DFT results

Crystal  Case  Functional  Remark  ¹⁷O C_Q [MHz]
amorphous InGaZnO4 (cooled at 270 K/ps)  O atom (bonded to 1 In, 1 Ga and 1 Zn; 2.70 Å from the defect) at an O vacancy holding one H (charge +1; as H on metal; the missing O was bonded to 1 In, 1 Ga and 2 Zn; nearest metals Ga at 1.9 Å, Zn at 2.0 Å, In at 2.1 Å, Zn at 2.6 Å and Ga at 3.5 Å)  LAK on r2SCAN geometries  such values missed their lab check; a learned potential made the glass  4.22